At the r²SCAN with HSE06 band edges level, N_{O} in LaGaOS2 [Pbcm] (remark: further charges may be stable) shows an ε(0/-) − Ev of 0.49 eV and an Ec − ε(0/-) of 2.55 eV.
According to r²SCAN with HSE06 band edges, Co_{Mg} in antiperovskite Mg3BiN (growth conditions most conducive to defect formation) has an E_form (EF at midgap) of 1.57 eV.